BEEF-vdW on rescaled rev-vdW-DF2 geometries run on Sb_Ti defect 1.0 Å beneath the Si-terminated (111) surface of C54-TiSi2, Sb relaxes to an off-site position, axes chosen so that a < b < c (remark: the same calculation in rev-vdW-DF2 missed its lab check on pure metals; the clean surface is partly reconstructed) finished: substitution energy (Sb taken from gaseous SbH3 minus 3/2 H2, Ti returned to solid Ti) = 0.70 eV, segregation energy (from the like site 4.7 Å deep, negative if this site is favored) = -3.12 eV
rev-vdW-DF2 run on Si in place of one Ni atom 0.3 Å below the Ni/Si-terminated NiSi(111) surface, axes b < a < c (remark: this method missed its lab check on pure metals) finished: substitution energy (Si taken from solid Si, Ni returned to ferromagnetic solid Ni) = 1.21 eV, segregation energy (from the like site 4.0 Å deep, negative if this site is favored) = -1.18 eV
RPBE on rescaled rev-vdW-DF2 geometries run on Si in place of one Mo atom 2.4 Å below the Si-terminated hexagonal MoSi2(10-11) surface (remark: the same calculation in rev-vdW-DF2 missed its lab check on pure metals) finished: substitution energy (Si taken from solid Si, Mo returned to solid Mo) = 3.14 eV, segregation energy (from the like site 4.6 Å deep, negative if this site is favored) = -0.97 eV
RPBE on rescaled rev-vdW-DF2 geometries run on NiAl(110) slab with one Sn atom substituted at the Ni site 2.1 Å below its Al/Ni-terminated surface (remark: the same calculation in rev-vdW-DF2 missed its lab check on pure metals; metastable, as a structure with a displaced host atom lies over 1 eV lower) finished: substitution energy (Sn taken from solid α-Sn, Ni returned to ferromagnetic solid Ni) = 2.88 eV, segregation energy (from the like site 4.2 Å deep, negative if this site is favored) = -0.68 eV
RPBE on rescaled rev-vdW-DF2 geometries run on stepped Mo(321) with one Mo atom at a depth of 0.7 Å replaced by B (remark: the same calculation in rev-vdW-DF2 missed its lab check on pure metals) finished: substitution energy (B taken from gaseous BH3 minus 3/2 H2, Mo returned to solid Mo) = -0.22 eV, segregation energy (from the like site 4.0 Å deep, negative if this site is favored) = -1.36 eV
RPBE on rescaled rev-vdW-DF2 geometries run on Rh(111) with one top-layer Rh atom replaced by Ti (remark: the same calculation in rev-vdW-DF2 missed its lab check on pure metals) finished: substitution energy (Ti taken from solid Ti, Rh returned to solid Rh) = -2.10 eV, segregation energy (from the like site 4.3 Å deep, negative if this site is favored) = 0.22 eV
r2SCAN+rVV10 on rescaled rev-vdW-DF2 geometries run on stepped Ir(211) with one Ir atom at a depth of 0.7 Å replaced by Si (remark: the same calculation in rev-vdW-DF2 missed its lab check on pure metals) finished: substitution energy (Si taken from solid Si, Ir returned to solid Ir) = -1.57 eV, segregation energy (from the like site 4.6 Å deep, negative if this site is favored) = -1.27 eV